Computed values

Formula  Space group  Method  Remark  Result
CsNpBr6  R-3m  r2SCAN+U  -  largest spin moment within a sphere 2.50 μB
Y2Cu5Zn5  Pmmm  r²SCAN  -  volume 16 Å³/atom
HfZrCS  P-3m1  r²SCAN  -  unscreened plasma energy of free electrons 3.27 eV; least unscreened plasma energy over polarisations 2.43 eV; lowest plasmon 21.00 eV; plasmonic quality −ε1/ε2 at 633 nm 0.13; sunlight absorbed by an opaque piece 46 %; daylight through a 10 nm film 40 %
La2ZrRh4Sb3  P-4m2  r²SCAN  -  states at the Fermi level per eV per atom of its element (La 5d) 0.78; states at the Fermi level per eV per atom of its element (La 4f) 0.10; states at the Fermi level per eV per atom of its element (Zr 4d) 1.24; states at the Fermi level per eV per atom of its element (Rh 4d) 0.61; states at the Fermi level per eV per atom of its element (Sb 5s) 0.035; states at the Fermi level per eV per atom of its element (Sb 5p) 0.37
Ho2Cu2O2SeS  P4mm  HSE  4f levels left out  calculated least direct gap 2.49 eV
CaRu2C2  I4/mmm  r²SCAN  -  states at the Fermi level 0.34 per eV per atom
TlPb2LaS4  P2/m  r2SCAN+rVV10  -  distance to the next valence band 1.74 eV
Ca2Ni3RhGa4  P-4m2  r²SCAN  -  mean Bader basin volume (Ca) 13.3 Å³; mean Bader basin volume (Ni) 17.2 Å³; mean Bader basin volume (Rh) 21.1 Å³; mean Bader basin volume (Ga) 17.0 Å³
Fe3Pd2  P4/mmm  r²SCAN  -  nearest neighbours (Fe–Fe) 2.49 Å; nearest neighbours (Fe–Pd) 2.64 Å
PbCoHBP2O9  P-1  r2SCAN+U  -  elastic constant (C44) 58.2 GPa; elastic constant (C55) 35.1 GPa; elastic constant (C66) 36.9 GPa; elastic constant (C14) -10.6 GPa; elastic constant (C15) 4.9 GPa; elastic constant (C16) -2.7 GPa
Sc3C2Sb  P63/mmc  r²SCAN  -  resistivity times mean free path along worst axis 288 ×10⁻¹⁶ Ω m²; spin polarisation of current 0.0 %
Nb2Ni2Al  Cmmm  r²SCAN  -  states at the Fermi level 0.61 per eV per atom